- In2O3 with an amorphous structure, O atom (bonded to 4 In; 3.15 Å from the defect) at interstitial H (charge -1; as H on metal; nearest metals In at 2.0 Å, In at 2.1 Å, In at 2.4 Å, In at 2.8 Å and In at 3.3 Å): HSE06 on r2SCAN geometries (remark: such values missed their lab check; a learned potential made the glass; usually not the lowest form at this charge) ¹⁷O NMR quadrupolar coupling parameter C_Q -2.70 MHz
- V2AlC (P63/mmc), MAX-phase structure, in tension along [0001], other stresses relaxed: r2SCAN (remark: this method missed its lab check) ideal strength in tension (first peak of the true stress vs. strain curve) 34.6 GPa, ideal strength to Young's modulus ratio 0.117
- TaB2 (tantalum diboride) (P6/mmm, No. 191), vacancy-assisted titanium migration, substituting for Ta, as a complex with a vacant Ta site: RPBE on r2SCAN geometries (remark: the same calculation in r2SCAN missed its lab check) diffusion activation energy at constant vacancy concentration 6.07 eV
- Ru(0001), with a quarter layer of O in hcp hollows (2×2), C atom (in a molecule with no bond to the surface; bonded to 3 H and Si; 3.2 Å above the adsorbate-free surface's top heavy atom; one of 2 alike) of intact adsorbed SiMe3(OMe), coverage 0.99 per nm²: r2SCAN on r2SCAN+rVV10 geometries Bader effective charge of carbon in the ground state -0.81 e, peak-to-peak variation of the initial-state carbon 1s shift among like atoms 0.08 eV
- ferroelectric lithium niobate, gold on the lithium site: HSE06 Au–O nearest-neighbour bond length for charge +4 1.97 angstrom, Au displacement from the ideal lattice site, charge state +4 0.25 angstrom, Au–O nearest-neighbour bond length for charge +2 2.01 angstrom, Au displacement from the ideal lattice site, charge state +2 0.14 angstrom, Au–O nearest-neighbour bond length for charge 0 2.16 angstrom, Au displacement from the ideal lattice site, charge state 0 0.71 angstrom
- GaN (gallium nitride), rhenium on the gallium site, charge +1, spin 1/2, about Cs symmetry, nucleus: Ga with 4 N at 1.92 to 2.00 Å, 3.1 Å from the atom with the most spin, mean of 4 alike: DD-PBE0 on HSE06 geometries (remark: the isotropic part lacks core polarization) A_iso(⁶⁹Ga) 85.8 MHz, b(⁶⁹Ga) (axial hf term, A∥ = a + 2b) 5.45 MHz
- InGaZnO4 (amorphous, surface OH: 6.9 nm⁻²), band of the symmetric Zn-O stretch of O bonded to Al and two Zn (mixed with the Zn-O stretch of OH bonded to two Zn; In-O stretch of OH bonded to Al and In; one mode per cell) at the reacting site after the step O-AlCl2* + H2O → O-AlCl(OH)* + HCl (earlier: AlCl3 monomer binds at O-H and loses Cl as HCl), slab model with a cell area of 1.2 nm²: PBEsol (remark: not checked against measurements; one small patch, and a learned potential made the glass; the product may have lower forms; less sure, as it couples to atoms that were held; rough, from few k-points) integrated IR absorption intensity per cell, summed over both in-plane polarisations 31 km/mol
- HfSiO4 (hafnium silicate) (I4_1/amd, No. 141), hafnium vacancy next to a silicon-on-hafnium antisite defect, charge 0, spin 1, about C1 symmetry, nucleus: O with 1 Si at 1.62 Å and 2 Hf at 2.12 to 2.34 Å, 5.22 Å from the atom with the most spin: PBEsol on HSE06 geometries ¹⁷O isotropic hyperfine coupling constant -2.25 MHz, A_dip(¹⁷O) (A∥ = A_iso + 2A_dip) -3.45 MHz, C_Q(¹⁷O) 2.91 MHz, local spin population from Voronoi analysis 0.042 electrons
- gas-phase dissociation Si(nBu)F3 → Si(nBu)F2 + F: CCSD(T)//ωB97X-D3(BJ) (remark: not checked against measurements) dissociation energy at 0 K 7.12 eV
- amorphous Ga-Zn-O with Ga:Zn = 1:1, O atom (bonded to 3 Ga; 3.12 Å from the defect) at an O vacancy with one H 2.2 Å away (charge -1; as H on metal; the missing O was bonded to 2 Ga and 2 Zn; the metals nearest to the vacant site are Ga at 1.4 Å, Ga at 1.6 Å, Zn at 2.1 Å, Zn at 2.6 Å and Zn at 2.7 Å): r2SCAN (remark: not checked against measurements; a learned potential made the glass; metals trap two of the electrons; without the cell's charged background, about 0.2 eV higher per unit of positive charge; with the core hole its sign may differ) initial-state O 1s core-level shift (CLS) from the mean O binding energy in the defect-free film -0.63 eV, ΔE_B(O 1s, initial state) with respect to the same site in the defect-free cell -0.18 eV
- amorphous oxide with a metal composition of In:Ga:Zn = 3:1:1, O atom (bonded to 4 In; 3.10 Å from the defect) at an O vacancy holding one H (charge -1; as H on metal; the missing O was bonded to 3 In and 1 Ga; nearest metals Ga at 1.6 Å, In at 1.8 Å, In at 2.3 Å, In at 2.7 Å and In at 3.4 Å): r2SCAN (remark: not checked against measurements; a learned potential made the glass; metals trap two of the electrons, and in HSE06 such forms are almost never as stable as charge +1; without the cell's charged background, about 0.2 eV higher per unit of positive charge; with the core hole its sign may differ) initial-state O 1s core-level shift (CLS) from the mean O binding energy in the defect-free film 0.01 eV, ΔE_B(O 1s, initial state) with respect to the same site in the defect-free cell 0.04 eV
- GaN capped with SiO2 on its polar surfaces, added O atom (bonded to 4 Ga at 2.00 to 2.09 Å; 1.3 Å into the GaN from the interface at the Ga face (0001) of GaN) at an N vacancy with added O (charge +1; 1.3 Å into the GaN from the interface at the Ga face (0001) of GaN) in a stack: HSE06 (remark: one small model of the interface) IAO partial charge on O in the ground state -0.71 e
- HF-induced splitting of In(OH)2(H2O)-PH2 (InP model cluster) at its In–P bond under aqueous conditions, no further explicit waters, etchant at 1 mol/L, a path on which the metal first binds the new group: DLPNO-CCSD(T)/CBS//B3LYP-D4 plus ωB97M-V/SMD solvation (remark: this method missed its lab check; the change with temperature is unreliable; the metal has fewer neighbors than in many solids, so may react far more easily than its film; the metal may hold too few waters; ωB97M-V's barriers on metals are below measured ones) lg(k/s⁻¹) per bond from Eyring theory at 80 °C and c(etchant) = 1 mol/L -4.0
- c-[CCHCHCHCH] adsorbed on NiAl(100) with Al termination: optB88-vdW//rev-vdW-DF2 (remark: the same calculation in rev-vdW-DF2 missed its lab check) ΔE_form (ref. CH4(g) and H2(g)) 4.42 eV
- hydroxylated α-Al2O3(0001) (15.3 bridging OH/nm²), band of the bend of OH bonded to two Al (the 4th highest in wavenumber of 4 such; one mode per cell) at the reacting site before the step Ru(chd)(CO)3 → Ru(chd)(CO)2* + CO (chd = 1,3-cyclohexadiene), slab model with a cell area of 1.4 nm²: r2SCAN+rVV10 (remark: such values missed their lab check in r2SCAN+rVV10; less sure, as it couples to atoms that were held) harmonic frequency 764 cm-1, harmonic wavenumber ν̃ of the deuterated analogue (D instead of H) 610 cm-1
- adsorbed aluminum cluster of 3 atoms on clean RuO2(110), most stable cluster geometry obtained, surface reaction not included: r2SCAN+rVV10 (remark: this method missed its lab check; rests on an intact structure that is metastable against reacting with the surface; the slab's magnetism may be an artefact) energy per atom to break the cluster up completely into isolated adatoms on the surface -0.04 eV, adatom detachment energy (one atom, final state an isolated adatom) -0.77 eV, energy per atom relative to the bulk metal -1.17 eV, E_bind per atom, free-atom reference (positive = stable) 4.90 eV